Calculated properties

* ordered Mg₀.₇₅Zn₀.₂₅Te (space group P4̄3m): r2SCAN's bands fitted to HSE06's (with spin-orbit coupling) band gap of the bands used, in HSE06 with spin-orbit coupling 2.53 eV
* CrMn₂SbO₆ (space group P2₁/c): HSE06 computed least direct gap 3.57 eV
* ZnNi₂Sc₂ (space group P4/mbm): r²SCAN density 5.74 g/cm³, energy above competing phases 67 meV/atom, cohesive energy 4.19 eV/atom, states at Fermi level 0.81 per eV per atom
* CsSbTeO6 (space group Imma), (001) surface: r²SCAN surface energy 1.17 J/m²
* CdAuLa (space group P6̄2m): PBEsol bulk modulus 79 GPa
* CoCuAg₂O₄ (space group P2/m): HSE06 free path beyond which half of the heat is carried at 300 K by the Boltzmann equation in HSE06 58.7 nm, share of the heat-carrying phonons' scattering that is by four-phonon collisions at 300 K by the Boltzmann equation in HSE06 14.2 %
* Cu2HgGeTe2Se2 (space group C2): HSE06 volume 26.1 Å³ per atom
* Sc₂Ge₃(121) (space group Immm): r²SCAN work function 3.95 eV
* Gd₄Te₇ (space group P4̄2m), temperature: 300: Boltzmann equation in r2SCAN mean width of the phonons, as a share of their frequency, at 300 K by the Boltzmann equation in r2SCAN 0.90 %, share of the lattice thermal conductivity that is tunnelling between modes at 300 K by the Boltzmann equation in r2SCAN 6.07 %
* MnSrPF (space group P4/nmm), wavelength: 179: HSE06 refractive index at 179 nm on HSE06's bands 1.87, birefringence at 179 nm on HSE06's bands 0.166
* Al₃FeSi₂ (space group I4cm): r²SCAN magnetic moment 0.00 μB per atom
* Mg₂Si₂AsP₃ (space group C2): r²SCAN magnetic moment 0.00 μB per atom
* WYO₄ (space group Cmmm): r2SCAN+U (remark: without LO-TO splitting) highest zone-center phonon 828 cm⁻¹
* InAgCa₂ (space group Fm3̄m): r²SCAN volume 26.7 Å³ per atom
* Ga₄HgAs₄S (space group I4̄), carriers: electrons: HSE06 least vertical distance from the electrons' band to the next, near its edge, in HSE06, up to 5 eV 2.94 eV
* Cs₇O₂I₃ (space group Cmmm): r2SCAN+rVV10, averaged at 300 K mean hole mass 1.19 mₑ
* ZnPtBa₂ (space group R3m): r²SCAN density 5.88 g/cm³, cohesive energy 3.42 eV/atom
* CrScTeO₆ (space group P321), temperature: 300: Boltzmann equation in the hybrid HSE06 (remark: without scattering by spins) mean lattice thermal conductivity in HSE06 at 300 K 13.46 W/(m K), lattice thermal conductivity in its worst direction at 300 K by the Boltzmann equation in HSE06 12.81 W/(m K), ratio of the best direction's lattice thermal conductivity to the worst's at 300 K by the Boltzmann equation in HSE06 1.08
* Cu3AsTe4 (space group I-42m): r2SCAN+rVV10 density 6.18 g/cm³, energy above competing phases 13 meV/atom, cohesive energy 3.22 eV/atom, states at Fermi level 0.28 per eV per atom
* Laves phase Cu₃Mg₂Si: r2SCAN, with independent particles film's extinction coefficient k at 193 nm 1.89, film's refractive index n at 193 nm 0.91
* pyrite-type CdSe₂: r²SCAN formation energy -0.47 eV per atom
* Al₂GeS (space group I4̄2d): AMSET without the carriers' screening of phonons (r2SCAN's bands fitted to HSE06's, with spin-orbit coupling) mobility of holes at 600 K by AMSET 18 cm²/(V s), peak power factor with holes at 600 K by AMSET 35.1 μW/(cm K²), Seebeck coefficient with 10¹⁹ holes per cm³ at 600 K by AMSET 522 μV/K, peak figure of merit with holes at 600 K for an assumed lattice 1.09, mobility of holes at 600 K by AMSET along the second-best axis 17 cm²/(V s), rate at which polar phonons scatter holes in the pure crystal at 600 K 79.8 per ps
* CuGdSb₂ (space group P4/nmm): r²SCAN formation energy -0.70 eV per atom
* TaSbO5 (space group C2/c): r2SCAN+rVV10 magnetic moment 0.00 μB per atom